DFT results

pristine Ru(0001), surface Ru atom (bonded to H and 9 Ru, and to Se of the adsorbate; 0.1 Å above the adsorbate-free surface's top heavy atom; one of 2 alike) beside reacted H2Se (split into Se (on Ru) and 2 × H (on Ru)), surface concentration Γ = 0.99 nm⁻² by r2SCAN ΔSCF on r2SCAN+rVV10 geometries (remark: its lab check passed, but had no case like this; other products may be lower) → Ru 3d5/2 core-level binding energy (CLBE, Fermi-level reference, aligned to one measured peak) 279.76 eV, Ru 3d5/2 CLS relative to the substrate component -0.23 eV, initial-state contribution to the Ru 3d5/2 core-level shift relative to the substrate peak -0.20 eV, core-hole screening contribution to the Ru 3d5/2 BE shift relative to the substrate signal -0.03 eV
bare RuAl(110), surface Ru atom (bonded to 6 Al and 4 Ru, and to C and O of the adsorbate; 0.1 Å above the adsorbate-free surface's top heavy atom; one of 3 alike) beside intact adsorbed dicobalt hexacarbonyl tert-butylacetylene, coverage 1.00 per nm² by RPBE ΔSCF on r2SCAN+rVV10 geometries (remark: its lab check passed, but had no case like this; its calibration, in a metal, may not carry over; at best metastable, as a reacted form is lower) → Ru 3d5/2 core-level binding energy (CLBE, Fermi-level reference, aligned to one measured peak) 278.99 eV